Simulation summary

[HSE] C_Si near the interface of SiO2 with the polar (0001) and (000-1) faces of 4H-SiC, 0.8 Å into the 4H-SiC from interface 1, the Si face, (0001), of 4H-SiC against SiO2, at a site bonded to 3 C + 1 O (remark: one site in one model; a metastable level; this method missed its lab check; includes rebonding): vertical level above valence band of 4H-SiC (charge -1 to 0) = 1.19 eV, relaxation energy after the vertical transition (charge -1 to 0) = 1.81 eV, mass-weighted displacement ΔQ between the charge states (0/-1) = 10.7 amu^½ Å